Calculations on the reaction OctSH → C8H17S* + H* (by S-H scission, opening one of the surface's Si-O bonds; OctSH = 1-octanethiol) on amorphous SiO₂ with 4.1 OH/nm² (2.90 nm² periodic slab, gas held at 10 Pa) with transition-state theory on ωB97M-V//r2SCAN+rVV10 (remark: r2SCAN+rVV10 missed its lab check on sticking probabilities; a lower path may exist; one patch of a glass that a learned potential made; the slab has a lower form; with estimated vibrations) yield a kB T² d ln k/dT for the reaction from the adsorbed state at 250 °C of 1.89 eV, a log10 of the rate constant from the adsorbed state in s⁻¹ at 250 °C of -6.3, a log10 of the reverse rate constant in s⁻¹ at 250 °C of 0.8 and a log10(forward TOF / s⁻¹) at 250 °C, without the back reaction of -11.4.

With transition-state theory on rev-vdW-DF2//r2SCAN+rVV10, we obtain for the reaction O-H* + Hf(MeCp)2Me(OMe) → O-Hf(MeCp)2(OMe)* + CH4 (Hf(MeCp)2Me(OMe) = methoxo(methyl)bis(methylcyclopentadienyl)hafnium) on amorphous Al₂O₃ with 7.2 OH/nm² (2.22 nm² periodic slab, gas held at 10 Pa) (remark: this method missed its lab check on sticking probabilities; includes a rearrangement of the surface; one patch of a glass that a learned potential made; the slab has a lower form) a kB T² d ln k/dT for the reaction from the adsorbed state at 250 °C of 0.50 eV and a log10 of the rate constant from the adsorbed state in s⁻¹ at 250 °C of 8.4.